Computed values

HISS gives an O vacancy with added H and OH near the interface of SiO2 on Si(001) (model 3) (in the amorphous SiO2, 1.8 Å away from interface 1) (remark: one site in one model; shallow levels aren't counted; a lower structure may be missing; its depth differs with its charge) a stable defect charge state q from VBM to CBM of Si of 0.00 e.
r²SCAN on HSE06 geometries predicts that Zn on Ga's site next to a vacancy of As in zinc-blende GaAs (F-43m) (charge +1, spin 1/2, about Cs symmetry, nucleus: Ga with 3 As at 2.40 to 2.41 Å, 4.24 Å from the atom with the most spin, mean of 2 alike) (remark: this charge is never the stable one) has a Voronoi atomic spin population ρ of 0.094 electrons.
LAK on r²SCAN geometries gives GaN (space group P63mc) with 1.39% P occupancy of the N sites (6.1×10²⁰ P atoms per cm³) (non-SOC calculation, ordered array of neutral impurities, host at its undoped r2SCAN lattice constants) (remark: not checked against measurements; other states lie between the host-like edges) a calculated Eg between filled and empty bands (doped supercell, sampled k-points) of 2.610 eV.
TASK on r²SCAN+rVV10 geometries predicts that 2H-WS2 (P63/mmc) with Sb on 1% of the S sites (3.7×10²⁰ cm⁻³) (bulk layered crystal, periodic array of neutral dopants, at the undoped r2SCAN+rVV10 lattice, no spin-orbit coupling) (remark: the same calculation in HSE06 missed its lab check) has a c-axis optical mass m*_opt (undoped host, rigid bands, same hole concentration) of 0.768 mₑ and a conductivity effective mass perpendicular to c for the undoped host with rigid bands at the same hole concentration of 0.651 mₑ.
RPBE on rescaled r²SCAN geometries gives interstitial O paired with Ir substituting for Cu in Cu (Fm-3m) (108-site supercell, pair separation 3.16 Å, 3 common host neighbors, O coordinated by 6 Cu) (remark: not checked against measurements) an E_bind (> 0 attractive, < 0 repulsive) of -0.116 eV.
r2SCAN predicts that an O atom (neighbours In at 2.08 Å (which has 5 O), Zn at 2.11 Å (4 O), In at 2.20 Å (5 O), In at 2.36 Å (6 O); 2.85 Å from the defect) at an O vacancy (charge 0; the missing O was bonded to 2 In and 1 Zn; nearest metals Zn at 1.7 Å, In at 2.1 Å, In at 2.5 Å, Zn at 2.7 Å and In at 3.0 Å) in amorphous In-Zn oxide (In:Zn = 5:1) (remark: not checked against measurements; a learned potential made the glass; it may ionize in a larger cell; with the core hole its sign may differ) has an initial-state O 1s core-level binding energy shift relative to the O average in the defect-free film of 0.40 eV and an initial-state O 1s core-level shift (CLS) from the same atom's binding energy in the pristine structure of 0.87 eV.
transition-state theory with Eckart tunneling on PBE0-D3(BJ)//ωB97X-D3(BJ) gives the gas-phase reaction Mo(MeCp)(CO)2(NO) + SiH(OSiH3)3 → MoH(CO)2(NO) + Si(OSiH3)3(cyclo[C(CH3)CHCHCHCH]) (second reactant: a molecular model of a hydride; surface modeled: silica) (remark: not checked against measurements) a log10 k at 100 °C (high-pressure limit, k in cm³ molecule⁻¹ s⁻¹) of -49.5, a log10 k at 200 °C (high-pressure limit, k in cm³ molecule⁻¹ s⁻¹) of -41.6, a log10 k at 300 °C (high-pressure limit, k in cm³ molecule⁻¹ s⁻¹) of -37.2 and a log10 k at 400 °C (high-pressure limit, k in cm³ molecule⁻¹ s⁻¹) of -34.2.
r²SCAN+rVV10 predicts that a regular silicon–oxygen bond near the interface of SiO2 on GaN(1-100) (1.3 Å into the amorphous SiO2 from interface 1, total charge 0, reaction: Si-O + HF → Si-F + H-O) (remark: one path at one site in one model; not checked against measurements) has an energy of the initial state with respect to the neutral site plus free HF of -0.21 eV, a relative energy of the transition state (zero: separated neutral site and HF gas molecule) of 1.43 eV and an energy change from the isolated neutral site and gaseous HF to the final state of 0.67 eV.
LAK on r²SCAN geometries gives GaN (P63mc) with Hg on 2.78% of the Ga sites (1.2×10²¹ cm⁻³) (periodic array of neutral dopants, at the undoped r2SCAN lattice, no spin-orbit coupling) (remark: not checked against measurements; its carriers are neither clearly free nor bound) a CBM energy of the doped crystal relative to the pristine CBM, after alignment at the host cores of -0.044 eV, a Bloch spectral weight of the CB edge of 99 %, a Hg character of the CBM of 2.9 % and an exchange splitting of the conduction band minimum (minority minus majority spin) of 0.037 eV.
r²SCAN on HSE06 geometries gives a complex of an Al-for-Ge substitution and a Ga-for-Ge substitution in rutile GeO2 (P42/mnm) (charge 0, spin 1, about Cs symmetry, nucleus: O with 2 Ge at 1.97 to 2.01 Å and 1 Ga at 2.06 Å, 3.0 Å from the atom with the most spin) (remark: in a test radical the isotropic part was over 25% off the all-electron value) a ¹⁷O Fermi contact term of -32.2 MHz and a ¹⁷O anisotropic HFCC A_aniso (A∥ = A_iso + 2A_aniso) of -41.7 MHz.
HSE06 on r²SCAN geometries predicts that a Zn atom (bonded to 4 O; 3.84 Å from the defect) at an O vacancy holding one H (charge +1; as H on metal; the missing O was bonded to 3 In and 1 Zn; nearest metals In at 2.0 Å, Zn at 2.3 Å, In at 2.4 Å, In at 2.5 Å and Zn at 2.8 Å) in amorphous In-Ga-Zn-O (In:Ga:Zn = 2:1:3) (remark: such values missed their lab check; a learned potential made the glass) has a ⁶⁷Zn C_Q of 44.0 MHz.
HSE06 on r²SCAN geometries predicts that an O atom (bonded to 1 Ga and 3 Zn; 2.90 Å from the defect) at interstitial H (charge -1; as a hydroxyl; nearest metals Ga at 2.4 Å, Zn at 2.5 Å, Zn at 2.5 Å, Ga at 2.8 Å and Ga at 3.0 Å) in non-crystalline Ga-Zn oxide of metal composition Ga:Zn = 1:1 (remark: such values missed their lab check; a learned potential made the glass; metals trap two of the electrons; the sign means little, as η is near 1) has a ¹⁷O C_Q of -2.33 MHz.
r²SCAN+rVV10 on rev-vdW-DF2 geometries gives an ordered monolayer of the alcohol C8H18O (R-OH → RO* + H*, R = octyl, H* on a surface anion) on clean rutile SnO2 (110) surface (remark: not checked against measurements; sensitive to the slab's thickness; a small difference, which magnifies errors; at one density or more, protons moved, so the layer isn't quite the equation's product) a differential reaction energy per molecule from 3.11 to 4.66 molecules/nm² (negative = favorable) of -1.3 eV.
HSE06 on r²SCAN geometries predicts that an In atom (with a share of the trapped electrons; neighbours O at 2.17, 2.24, 2.31, 2.40 and 2.61 Å; nearest metal Zn at 2.62 Å; 2.95 Å from the defect) at interstitial H (charge -1; as a hydroxyl; nearest metals Zn at 2.4 Å, Ga at 2.4 Å, In at 2.7 Å, Zn at 2.8 Å and Zn at 2.8 Å) in amorphous In-Ga-Zn-O (In:Ga:Zn = 1:3:2) (remark: such values missed their lab check, which had only other elements; a learned potential made the glass; metals trap two of the electrons, and in HSE06 such forms are almost never as stable as charge +1) has a C_Q(¹¹⁵In) of -355 MHz and a η (EFG) of 0.68.
HSE06 gives Ta on Zr's site next to interstitial O in monoclinic ZrO2 (P21/c) (charge 0, spin 1/2, about C1 symmetry, nucleus: O with 2 O at 2.03 to 2.30 Å and 3 Zr at 2.11 to 2.38 Å, part of the defect and with the most spin) (remark: this charge is never the stable one) a p-projected spin magnetization within the atom's PAW sphere of 0.505 electrons.
r²SCAN+rVV10//rev-vdW-DF2 predicts that the reaction H2* → 2 H* on Si-terminated IrSi(011) (axes b < a < c) precovered with 7.6 Si per nm² (simulation cell of 1.57 nm² in the surface plane) (remark: the same calculation in rev-vdW-DF2 missed its lab check on clean surfaces' barriers; the clean surface was searched harder than the layer; the clean surface's value is doubtful; it binds differently on the clean surface) has a transition-state energy relative to that on the clean surface, both referenced to the gas phase of -0.16 eV.
RPBE on r²SCAN geometries gives a Na interstitial in Pd2Si (P-62m) (remark: not checked against measurements) a solution energy of Na relative to bulk Na of 1.10 eV.
HSE06 predicts that a complex of a B-on-N antisite and a B-on-N antisite in h-BN (P63/mmc) (at the measured lattice, charge -1, spin 1/2, about Cs symmetry, nucleus: N with 3 B at 1.44 to 1.45 Å, 3.61 Å from the atom with the most spin, mean of 2 alike) has a p-projected spin magnetization within the atom's PAW sphere of 0.004 electrons.
r²SCAN ΔSCF on r²SCAN+rVV10 geometries predicts that a surface Pt atom (bonded to 9 Pt, and to Hf of the adsorbate; 0.1 Å above the adsorbate-free surface's top heavy atom) beside intact adsorbed HfCl4 on clean Pt(111) surface (at a coverage of 0.94/nm²) (remark: its lab check passed, but had no case like this) has a Pt 4f7/2 binding energy (referenced to the Fermi level, calibrated to one measured line) of 71.44 eV, a ΔEB(Pt 4f7/2) relative to the substrate line of 0.38 eV, an initial-state contribution to the Pt 4f7/2 core-level shift relative to the substrate peak of -0.09 eV and a final-state (screening) contribution to the Pt 4f7/2 binding energy shift from the substrate line of 0.47 eV.
HSE06 at r²SCAN's lattice predicts that a complex of a Si-for-La substitution and a H interstitial in hexagonal La2O3 (charge -2, C1 symmetry, local vibrational mode: the 3rd highest of 5) (remark: the structure may be metastable in r2SCAN) has a mode frequency (harmonic) of 814 1/cm.
rev-vdW-DF2//r²SCAN+rVV10 gives the removal of one surface atom as SiI4(g) on 4H-SiC(0001):H (1 ML H on the top Si layer) after substitution of 9.2 H nm⁻² by I (lateral cell area of 0.98 nm²) (remark: not checked against measurements; a rebuilt layer, which a real surface needn't reach; an upper bound; on the hexagonally stacked one of this polytype's two terraces) a removal energy at the easiest site found, with any ligands taken from the surface of 1.30 eV.
RPBE//rev-vdW-DF2 gives the surface reaction AlH(CH3)2(ads) → Al(CH3)2(ads) + H(ads) on Al/Sc-terminated Al3Sc(111) initially covered with N(CH3)2 at 4.3 per nm² (simulation cell of 1.16 nm² in the surface plane) an activation energy from the adsorbed reactant of 0.41 eV and a reverse barrier referenced to the products adsorbed separately of 0.34 eV.
r²SCAN + defect scattering theory predicts that the rearranged defect that replaces one Al with N in PtAl (P213) (remark: not checked against measurements; only the initial slope, as a whole at.% may add far less; may not be converged with the cell's size; less reliable, as a host atom has left its site; spin-orbit coupling would change it) has a specific residual resistivity (dilute limit) of 192 μΩ cm per at.%.
LAK ΔSCF on r²SCAN geometries gives an In atom (neighbours O at 2.06, 2.10, 2.11, 2.17 and 2.19 Å; nearest metal Zn at 3.17 Å; 2.39 Å from the defect) at an O vacancy (charge +2; the missing O was bonded to 2 In and 1 Zn; nearest metals In at 2.4 Å, Zn at 2.6 Å, In at 2.8 Å, In at 3.0 Å and In at 3.1 Å) in non-crystalline In-Zn oxide of metal composition In:Zn = 2:1 (remark: not checked against measurements; a learned potential made the glass; without the cell's charged background, about 0.2 eV higher per unit of positive charge) an In 3d binding energy relative to the average for indium in the defect-free film of 0.13 eV.
G0W0@ωB97X-D3(BJ)//ωB97X-D3(BJ) gives gaseous As(OH)(OiPr)2 (name: hydroxydiisopropoxyarsine) a negative of the energy of occupied level 13 relative to vacuum, counted from the highest, degenerate levels grouped of 15.0 eV, a negative of the energy of occupied level 14 relative to vacuum, counted from the highest, degenerate levels grouped of 15.7 eV, a negative of the energy of occupied level 15 relative to vacuum, counted from the highest, degenerate levels grouped of 16.8 eV, a negative of the energy of occupied level 16 relative to vacuum, counted from the highest, degenerate levels grouped of 17.3 eV, a negative of the energy of occupied level 17 relative to vacuum, counted from the highest, degenerate levels grouped of 18.9 eV and a negative of the energy of occupied level 18 relative to vacuum, counted from the highest, degenerate levels grouped of 19.6 eV.
r²SCAN on r²SCAN+rVV10 geometries predicts that γ-InSe (R3m) doped with N on 6.25% of the Se sites (1.1×10²¹ cm⁻³) (bulk layered crystal, neutral dopants (q = 0) in a periodic array, site coordinated by 3 In in the higher-z half of its layer, cell vectors fixed at the undoped r2SCAN+rVV10 lattice, site symmetry 3m, no spin-orbit interaction) (remark: not checked against measurements; another form is close in energy, and other methods may prefer it; its carriers are neither clearly free nor bound) has an energy shift upon doping of the lowest majority-spin level of the split conduction band minimum of -0.221 eV, a percentage spectral weight in the lowest-lying majority-spin level of the split conduction band bottom of 84 %, a doping-induced shift of the second-lowest majority-spin CBM sublevel of 0.609 eV and a majority-spin spectral weight of the second-lowest split conduction-band-edge level of 9 %.
HISS gives a Si dangling bond backed by two Si and one O, with the dangling-bond Si swapped for As, near the HfO2 interface on Si(001) (in the silicon, 0.5 Å away from interface 1 with HfO2, top (001) face) (remark: one site in one model; not checked against measurements) a passivation reaction energy (negative if exothermic) exchanging atoms with grey As and Si (Fermi level at mid-gap of Si) of -0.13 eV.
HSE06 on r²SCAN+rVV10 geometries gives polar o-ZrO2 with 6.25% of the cations replaced by Ba and 3.12% of the O sites left vacant as compensation (Zr30Ba2O62 SQS supercell, one configuration, matched to the polar phase's (111) plane at -2% biaxial strain, own lowest-energy orientation) (remark: not checked against measurements) a film energy relative to the polar orthorhombic phase (Pca2_1) film of 0.0 meV per formula unit.
TASK predicts that scandium on the hafnium site near the interface of a-HfO2 on a-InGaZn4O7 (site in the amorphous HfO2 film, 0.7 Å off interface 1, CN = 5 (O)) (remark: one site in one model; a metastable level in HSE06; the same calculation in HSE06 missed its lab check) has a thermodynamic transition level ε(0/-1) relative to the valence band maximum of amorphous InGaZn4O7 of 0.51 eV.
r²SCAN with HSE06 band edges gives a Re-for-Ga substitution in ordered Ga0.875Al0.125As (F-43m) (ordered-alloy cell, site 4a, As coordination number 4, mean distance to these As atoms 2.46 Å, with elemental reference states as the atomic chemical potentials) (remark: not checked against measurements) a formation energy with the Fermi level at midgap of 3.10 eV and a q minimizing the formation energy E_f(q) at EF = Eg/2 above the VBM of 0.00 e.
DD-PBE0 on HSE06 geometries gives a complex of a F-for-O substitution and a Hf-for-Al substitution in α-Al2O3 (R-3c) (charge -1, spin 1/2, about C1 symmetry, nucleus: Hf with 5 O at 2.05 to 2.37 Å and 1 F at 2.11 Å, part of the defect and with the most spin) a Voronoi atomic spin population ρ of 0.514 electrons.
HSE06 on r²SCAN geometries predicts that a Zn atom (bonded to 4 O; 3.65 Å from the defect) at an O vacancy (charge 0; the missing O was bonded to 1 In and 3 Zn; nearest metals Zn at 1.5 Å, Zn at 2.0 Å, Zn at 2.4 Å, In at 2.5 Å and Zn at 3.1 Å) in non-crystalline In-Zn oxide of metal composition In:Zn = 1:5 (remark: such values missed their lab check; a learned potential made the glass) has a ⁶⁷Zn C_Q of -8.9 MHz.